DFT results

chalcopyrite CuBS₂, Mo_Cu, 1 in 10 by r²SCAN (remark: doubtful: the run may have ended in a false, metastable or unconverged electronic or spin state) → ΔE_sub 3.5 eV
luzonite Cu₃AsS₄, Rh_As, 1 in 4 by SCAN+rVV10 (remark: doubtful: it includes the strain energy of another functional's geometry) → ΔE_sub -0.3 eV
Y2AuAg3 (space group P4mm), Sr substituting for Y (next to 6 Ag and 4 Au), 1 in 8 by r²SCAN → ΔE_sub 0.9 eV
CaPtIn₅ (space group P4/mmm, No. 123), Ag_In (11-fold site), 1 in 20 by PBEsol → ΔE_sub 0.3 eV
Ti10Ga3As3 (space group P-62m), V substituting for Ti (next to 2 As, 3 Ga and 10 Ti), 1 in 20 by PBEsol → ΔE_sub 0.9 eV
K₃YCl₆ (space group R3̄, No. 148), I_Cl, 1 in 18 by LDA (remark: doubtful: it includes the strain energy of another functional's geometry) → ΔE_sub 0.9 eV
titanium(II) sulfide (space group P6̄m2, No. 187), Cu_Ti, 1 in 18 by PBEsol → ΔE_sub 3.7 eV
Au8Sn (space group I4/mmm), Bi substituting for Sn, 1 in 8 by MS1 (remark: doubtful: it includes the strain energy of another functional's geometry) → ΔE_sub 0.7 eV
Co₂Al₂Si (space group P3̄m1, No. 164), In_Al, 1 in 12 by HSE06 → ΔE_sub 1.4 eV
Lu₂S₂Te (space group Immm, No. 71), Cl_S, 1 in 10 by PBEsol → ΔE_sub 0.7 eV
V4AgTe8 (space group I-4m2), I substituting for Te (4-fold site), 1 in 16 by AM05 (remark: doubtful: it includes the strain energy of another functional's geometry) → ΔE_sub 0.0 eV
Heusler Co₂MnGa (space group Fm3̄m, No. 225), Au_Ga, 1 in 8 by PBEsol → ΔE_sub 2.2 eV